[r²SCANh] HgZnSe2 (#115): formation energy = -0.58 eV atom⁻¹
[r²SCAN+rVV10] BaPtSb2 (#63): formation energy = -0.95 eV atom⁻¹
[r²SCAN+rVV10] TlCuI2 (#140): formation energy = -0.43 eV atom⁻¹
[r2SCAN meta-GGA] HoAu4 (#87): formation energy = -0.64 eV atom⁻¹
[r2SCAN meta-GGA] CrP2 (#36): formation energy = -0.33 eV atom⁻¹
[r2SCAN meta-GGA] RaAcTl2 (#38): formation energy = -0.40 eV atom⁻¹
[r2SCAN meta-GGA] Ag2CuSbS4 (#31): formation energy = -0.21 eV atom⁻¹
[HSE06+D3] LuTeI (#59): formation energy = -1.53 eV atom⁻¹
[vdW-DF-cx] Tl2SnF4 (Fmm2): formation energy = -1.93 eV atom⁻¹
[r²SCAN+rVV10] BaHf2Se4 (P2/m): formation energy = -1.67 eV atom⁻¹
[r2SCAN meta-GGA] NaAlGeO4 (#82): formation energy = -2.42 eV atom⁻¹
[r²SCAN+rVV10] Cs2CdTe2 (#72): formation energy = -1.09 eV atom⁻¹
[r²SCAN+D4] H3SI (#186): formation energy = -0.13 eV atom⁻¹
[HSE06 hybrid DFT] Pd2InSb (#225): formation energy = -0.47 eV atom⁻¹
[r2SCAN meta-GGA] LuCo3O6 (#12): formation energy = -1.95 eV atom⁻¹
[r²SCAN+U] BaCoSi2O6 (#47): formation energy = -2.30 eV atom⁻¹
[r2SCAN meta-GGA] Zr3Sb (#82): formation energy = -0.58 eV atom⁻¹
[r2SCAN meta-GGA] LaTiSi3 (P63/mmc): formation energy = -0.72 eV atom⁻¹
[r2SCAN meta-GGA] LuGaAlSi2 (#156): formation energy = -0.30 eV atom⁻¹
[HSE06 hybrid DFT] rutile TaO2 (P42/mnm): formation energy = -2.63 eV atom⁻¹
[r2SCAN meta-GGA] K2HfF6 (#164): formation energy = -3.69 eV atom⁻¹
[r2SCAN meta-GGA] CaBAsO5 (#144): formation energy = -2.37 eV atom⁻¹
[r²SCAN+rVV10] La3YSnSe3 (#221): formation energy = -1.83 eV atom⁻¹
[HSE06+D3] I-Cu2WS4: formation energy = -0.40 eV atom⁻¹